Calculated properties

tetragonal Cs3ZnCl5 (I4/mcm); DFT (r2SCAN); density 3.42 g/cm³; energy above competing phases -6 meV/atom; cohesive energy 3.16 eV/atom
hexagonal Sr2IrGa3 (P-6m2); DFT (r2SCAN); density 6.46 g/cm³; energy above competing phases 31 meV/atom; cohesive energy 3.77 eV/atom; states at Fermi level 0.41 per eV per atom
hexagonal CaRh2Zn3 (P6/mmm); DFT (PBEsol); volume 17 Å³/atom
trigonal Mg11HgB18O39 (P3m1); hybrid DFT (HSE06); computed band gap 5.3 eV
cubic CaCuGe3 (Pm-3n); DFT (r2SCAN); density 5.59 g/cm³; cohesive energy 3.68 eV/atom; states at Fermi level 0.332 per eV per atom
cubic La3Pt3Bi4 (I-43d), (110) face; r²SCAN+rVV10; surface energy 1.0 J/m2
kumtyubeite (Ca5Si2O8F2); DFT (r2SCAN); density 2.92 g/cm³; energy above competing phases -2 meV/atom; cohesive energy 6.09 eV/atom; vs lab value: density = 2.92 g/cm³ (reinhardbraunsite (humite group), P2_1/b, synthetic F end member)
orthorhombic Co13Ni3 (Amm2), (111) face; DFT (r2SCAN); surface energy 2.5 J/m2